* low-density amorphous InGaZnO4 (4.75 g/cm³), O atom (bonded to 3 Ga; 3.49 Å from the defect) at interstitial H (charge +1; as a hydroxyl; nearest metals Ga at 2.5 Å, In at 2.8 Å, In at 2.9 Å, In at 3.0 Å and In at 3.0 Å): LAK on r2SCAN geometries (remark: such values missed their lab check; a learned potential made the glass; includes a lasting rearrangement of the glass) ¹⁷O quadrupole coupling constant (C_Q) 4.16 MHz